Calculated properties

Task: estimate the r²SCAN+U+rVV10 result for the (11-1) surface of VWO5 [C2/m].
Answer: surface energy per unit area 0.61 J m⁻²

Task: estimate the r²SCAN+U result for CoNiO$_{4}$Si [Imma].
Answer: heat of formation -2.05 eV atom⁻¹

Task: estimate the r2SCAN meta-GGA result for CaHf$_{2}$MgN$_{4}$ [P2/c].
Answer: volume 12.0 Å³/atom

Task: estimate the r2SCAN meta-GGA result for the (120) facet of CoPPt [Pmn2$_{1}$] (spin-restricted).
Answer: WF 5.02 eV

Task: estimate the r2SCAN meta-GGA result for the (411) facet of Th$_{3}$P$_{4}$ (thorium(IV) phosphide) [I$\bar{4}$3d] (remark: may be polar).
Answer: surface energy per unit area 1.35 J m⁻²

Task: estimate the r2SCAN meta-GGA result for HfCoGa [P-62m].
Answer: heat of formation -0.51 eV atom⁻¹

Task: estimate the r2SCAN meta-GGA result for P$_{4}$Si$_{2}$W [R3m].
Answer: volume 19.1 Å³/atom

Task: estimate the HSE06+D3 result for W2PO8F [C2].
Answer: theoretical minimum vertical gap between the valence and conduction bands 2.83 eV, theoretical electronic band gap E$_{g}$ with SOC included 2.81 eV, ρ 5.43 g/cm³ and ΔE vs. competing phases 15 meV per atom